Simulation summary

We ran r2SCAN meta-GGA on the (0001) face of rhombohedral Pr₂NiIr₃ [R3̄m] (treated as non-magnetic) and found that its surface formation energy is 1.68 J/m².

When the (112) face of tetragonal GeTe₂ [I4/mcm] is calculated with r2SCAN+rVV10 (remark: perhaps lowered by a distortion), the surface formation energy is 0.13 J/m².

We ran r2SCAN meta-GGA on the (01-15) surface of CaHf3N4 [R-3m] and found that its surface formation energy is 1.72 J/m².

When the (111) surface of Co21Al2B6 [Fm-3m] is calculated with r2SCAN meta-GGA, the surface formation energy is 2.36 J/m².

We ran r2SCAN meta-GGA on the (110) face of cubic Gd₃MgO [Pm3̄m] and found that its surface formation energy is 0.99 J/m².

When the (100) face of orthorhombic TiNi₂Cu [Pmmn] (treated as non-magnetic) is calculated with r2SCAN+rVV10, the surface formation energy is 2.39 J/m².

When the (112̄0) face of trigonal Ta₂Nb [P3̄m1] is calculated with r2SCAN meta-GGA, the surface formation energy is 2.46 J/m².

We ran r2SCAN meta-GGA on the (010) face of orthorhombic Cd₄OS₃ [Pmn2₁] and found that its surface formation energy is 0.48 J/m².

When the (131) surface of Ba3CuGa2 [C2/c] is calculated with r2SCAN meta-GGA, the surface formation energy is 0.53 J/m².

When the (011) surface of TiNbMo [Fmm2] is calculated with r2SCAN meta-GGA, the surface formation energy is 2.41 J/m².

When the (011̄2) face of trigonal Sc₄V₂O₉ [P3̄c1] is calculated with r2SCAN meta-GGA, the surface formation energy is 1.27 J/m².

When the (101) face of orthorhombic Mn₃FeGe₂ [Amm2] is calculated with r2SCAN meta-GGA, the surface formation energy is 1.16 J/m².

We ran r2SCAN meta-GGA on the (210) face of orthorhombic TbPdAs [Pnma] and found that its surface formation energy is 0.95 J/m².

We ran r2SCAN meta-GGA on the (211) face of tetragonal Fe₁₁Ir₅ [P4/mmm] and found that its surface formation energy is 2.70 J/m².

When the (001) face of tetragonal ordered Hg₀.₂Cd₀.₈O [I4/m] is calculated with r2SCAN meta-GGA, the surface formation energy is 0.65 J/m².

When the (112̄2) face of hexagonal Zr₅Al₃N [P6₃/mcm] is calculated with r2SCAN meta-GGA, the surface formation energy is 1.78 J/m².